TASK run on O_i point defect near the interface of a-HfO₂ on a-SiO₂, 5.3 Å into the amorphous HfO2 from interface 1, bonded to 2 O at charge +2, bonded to 3 Hf at charge -2 (remark: one site in one model; a metastable level in HSE06; the glass itself may hold the carrier; the same calculation in HSE06 missed its lab check) finished: transition level above valence band of amorphous HfO2 (+2/+1) = 0.24 eV